compound, case, functional, remark, reactant adsorption energy (negative if bound) [eV]
"Si(100)-(2×1), with one F on each dimer atom", "etch step (*Si)2(*SiF)SiF + Cl2(g) → (*Si)2SiClF + *SiClF (Cl2 breaking the Si-Si dimer bond), 1.18 nm² cell", RPBE//r2SCAN+rVV10, not checked against measurements, 0.18